First-principles data

| Crystal | Space group | Functional | Energy above the ground-state hull [meV per atom] | Cohesive energy (E_coh) [eV/atom] | ρ_calc [g/cm3] |
|---|---|---|---|---|---|
| Co5 Rb1 S8 | C2/m, monoclinic | DFT (r2SCAN) | 15 | 4.03 | 4.62 |